First-principles data

DFT (LDA) gives Be₃HgTe₄ (No. 215) (under biaxial strain of -3% in the (110) plane) (remark: doubtful) a ⟨ε_∞⟩ of 9.510 and a polarization-averaged long-wavelength refractive index of 3.084.